Simulation summary

compound & case & theory & remark & log10 of the uptake rate on Mo(110) over that on SiO2 (250 °C) \\
\hline
bare Mo(110) as against amorphous SiO$_{2}$ with 4.1 × 10¹⁴ OH/cm² & initial uptake of MoOF4 after the inhibitor (dimethylamino)trimethylsilane (100 Pa; a layer with a one-molecule gap in each cell wherever it stays), under 10 Pa of precursor & transition-state theory on r²SCAN+rVV10 (no better than guessing on published processes) & this method missed its lab check on sticking probabilities; first steps on ideal surfaces, not a film's selectivity; one patch of a glass that a learned potential made; the slab has a lower form; this approach missed its lab check on selectivity; uptake on Mo(110) may be too high & 5.7 \\